Computed values

formula	functional	average DOS within approximately ±0.4 eV of the Fermi level [states/eV per atom]
L12 PdCu3	r2SCAN+SOC	0.355